Calculated properties

Compound & Space group & Method & Remark & Result \\
\hline
AlO6Pb2Ta & #148 & AM05 & - & hole mass (harmonic mean over directions) 0.437 m_e \\
SnGe3O6 & R3 & r2SCAN+rVV10 & - & hole mass (harmonic mean over directions) 0.820 m_e; highest zone-centre vibration of the computed cell 672.4 cm⁻¹; energy of mixing from Sn2O3 and Ge2O3 in the R-3 structure 64.39 meV/atom \\
BaHfO8V2 & #164 & BEEF-vdW & doubtful & hole mass (harmonic mean over directions) 2.288 m_e \\
LiBa2AgSb2 & P-6m2 & mTASK & - & hole mass (harmonic mean over directions) 0.146 m_e \\
As3KMg4 & #166 & r2SCAN+D3(BJ) & - & hole mass (harmonic mean over directions) 0.367 m_e \\
AlLiPtTi & #216 & GGA-PBEsol & doubtful & hole mass (harmonic mean over directions) 1.144 m_e \\
AgBa2O4Sc & #123 & r2SCAN+D3(BJ)-ATM & - & hole mass (harmonic mean over directions) 0.909 m_e \\
CaO2SSn & #99 & GGA-PBEsol & doubtful & hole mass (harmonic mean over directions) 1.148 m_e \\